First-principles data

Q: What does r2SCAN+U give for ZnSc2CrO6 (P1)?
A: The formation energy is -2.9 eV/atom.

Q: What does r2SCAN+rVV10 give for Rh3V2O10 (No. 136)?
A: The energy above competing phases is 31 meV/atom and the states at Fermi level is 0.37 per eV per atom.

Q: What does r²SCAN give for CaGa5Si3 (No. 11)?
A: The volume is 20 Å³/atom.

Task: estimate the r²SCAN result for Mg3Ru2In5 (P21).
Answer: density 5.91 g/cm³, energy above competing phases 92 meV/atom, cohesive energy 3.07 eV/atom and states at Fermi level 0.43 per eV per atom

Q: What does r2SCAN+U give for Cu2As2O7 (No. 43)?
A: The bulk modulus is 104 GPa.

Q: What does r²SCAN give for YBeZrN3 (No. 63) (no spin)?
A: The volume is 12 Å³/atom.

Q: What does PBEsol+DMFT at 600 K with a fixed double counting give for Li6Nb4Mn5H30 (I4)?
A: The magnetic ions' share of the states at the poorer edge of the gap by DMFT, taken as 0 if there is no gap or a wide band sets it is 0.00 %.

Task: estimate the r²SCAN result for SrGa2GeN4 (No. 121).
Answer: formation energy -0.5 eV/atom